Calculated properties

V2SnO6 (vanadium tin oxide) (P-31m), neutral interstitial Li (Li_i), 27 atoms per supercell; DFT-HSE06; density of states N(E) averaged over approximately EF ± 0.4 eV 0.115 states/eV per atom; degree of spin polarisation around EF 99.89 %; net μ_spin per cell 7 μB; largest atomic spin magnetic moment 0.977 μB
Sr-Pt-Ag compound Sr4PtAg (P4/mmm); EV93; density of states N(E) averaged over approximately EF ± 0.4 eV 0.675 states/eV per atom
LaZnC (lanthanum zinc carbide) (C2/m), Mg at the Zn position (Mg_Zn), 1 in every 8 substituted; HSE12s; density of states N(E) averaged over approximately EF ± 0.4 eV 0.570 states/eV per atom
TaMoSi (tantalum molybdenum silicide) (P-62m), As at the Si position (As_Si) (6-fold site), 1 in every 9 substituted; DFT-PBEsol; density of states N(E) averaged over approximately EF ± 0.4 eV 0.334 states/eV per atom
C4MoSiTi2 (P3m1), neutral Ti vacancy defect (Vac_Ti) (site 2 of 4), 48 atoms per supercell; DFT-HSE06 (remark: doubtful: the average over energy may be far from the value at the Fermi level itself, and can even change the other way); density of states N(E) averaged over approximately EF ± 0.4 eV 0.281 states/eV per atom
Nb-Cr-W-Os compound NbCrW2Os12 (P3m1); DFT-r2SCAN; density of states N(E) averaged over approximately EF ± 0.4 eV 0.832 states/eV per atom; E_mix (ref. NbWOs6 and CrWOs6, both P-3m1) 9.413 meV atom⁻¹
Cr-Mn-Rh compound CrMnRh6 (P-6m2); DFT-HSE06; density of states N(E) averaged over approximately EF ± 0.4 eV 0.847 states/eV per atom; degree of spin polarisation around EF 33.82 %; largest atomic spin magnetic moment 4.285 μB
Sr-Mg-Au-Al compound Sr2MgAu3Al4 (C222); r²SCAN+SOC; density of states N(E) averaged over approximately EF ± 0.4 eV 0.462 states/eV per atom
Ti-Nb-W-Al compound TiNb2WAl12 (Cmm2), neutral Nb vacancy defect (Vac_Nb) (site 1 of 2), 48 atoms per supercell; DFT (LDA); density of states N(E) averaged over approximately EF ± 0.4 eV 0.271 states/eV per atom
Ca-Zn-Bi compound Ca2Zn2Bi3 (P-1); r²SCAN+SOC; density of states N(E) averaged over approximately EF ± 0.4 eV 0.167 states/eV per atom
Hf-Ta-Ag compound Hf5TaAg2 (P-4m2); DFT-PBEsol; density of states N(E) averaged over approximately EF ± 0.4 eV 0.909 states/eV per atom; E_mix (ref. Ta3Ag and Hf3Ag, both Pm-3n) -6.449 meV atom⁻¹
Mo-Ru-Ni compound MoRu2Ni2 (I4mm), W at the Mo position (W_Mo), 1 in every 5 substituted; r²SCAN+rVV10; density of states N(E) averaged over approximately EF ± 0.4 eV 1.174 states/eV per atom